Calculated properties

r2SCAN+rVV10 run on Ti3CN2 (space group I4/mmm), (001) face, 6.4 Å thick layer finished: mean density of states in a window of roughly ±0.2 eV centred on EF = 0.314 states/eV per atom
LDA run on GeSiO4 (space group C2221), (110) surface, 10.2 Å film finished: EA = 4.99 eV
revPBE run on zinc blende MgO, (110) face, 21.2 Å thick layer finished: calculated bandgap energy = 3.12 eV [experiment: bulk MgO (phase not stated): band gap 7.8 eV (bulk value, approximate)]
LDA run on ZrSnS4 (zirconium tin sulfide) (space group P2/m) (remark: doubtful: it includes the strain energy of another functional's geometry) finished: heat of formation = -1.03 eV/atom
r2SCAN+D3(BJ)-ATM run on NaPt3B (sodium platinum boride) (space group P6/mmm), neutral sodium monovacancy (14-fold site), 30-atom host supercell, chemical potentials taken from the elemental phases finished: E_form = 1.83 eV
PBEsol run on ordered Al0.5Ga0.5P (space group Pmmn), (001) face, 14.4 Å thick layer finished: average distance from each atom to its closest neighbor = 2.477 Å, slab thickness d between the centres of the outermost atoms = 12.62 Å, shortest interatomic distance = 2.445 Å
PBE run on RuNiGe2 (space group P21), (100) surface, 4.8 Å film finished: electron work function = 4.47 eV
PBE run on ordered Sn0.125Si0.375Ge0.5 (space group Amm2), biaxially strained by -2% in the (001) plane finished: unit cell dimension a = 3.979 Å, unit cell dimension b = 7.976 Å, unit-cell parameter c = 11.71 Å
MACE-MPA-0 (machine-learned potential) run on α-LiFeO2-type LiInO2, (001) face, 9.5 Å thick layer finished: specific surface energy = 0.76 J/m2
PBE run on diamond-cubic Ge (space group Fd-3m), Al substituting for Ge, 1 in 32 finished: unit cell dimension a = 5.762 Å, average distance from the impurity site to the 4 nearest atoms = 2.486 Å, lattice volume change on a per-atom basis = 0.129 %
PBEsol run on ordered Cd0.2Hg0.8S (space group I-4m2), neutral cadmium self-interstitial, 30-atom host supercell, chemical potentials taken from the elemental phases finished: E_form = 1.73 eV
PBEsol run on MgFeF4 (magnesium iron fluoride) (space group Cmmm), (010) face, 10.3 Å thick layer finished: calculated bandgap energy = 0.00 eV
WC run on β-Ga2O3, (100) face, 6.0 Å thick layer (remark: doubtful: it includes the strain energy of another functional's geometry) finished: specific surface energy = 0.69 J/m2
LDA run on ordered TiSi0.5Ge0.5 (space group P2/m), neutral silicon monovacancy, 24-atom supercell, +1.5% in-plane biaxial strain, (001)-oriented in the ordered crystal's frame finished: mean density of states in a window of roughly ±0.4 eV centred on EF = 0.727 states/eV per atom
PBE run on Mo2CoS4 (molybdenum cobalt sulfide) (space group C2/m), (001) face, 10.8 Å thick layer finished: electron work function = 5.15 eV
PBEsol run on CdGePAs (space group R3m), (11-20) face, 6.1 Å thick layer finished: average distance from each atom to its closest neighbor = 2.411 Å, slab thickness d between the centres of the outermost atoms = 4.951 Å, shortest interatomic distance = 2.326 Å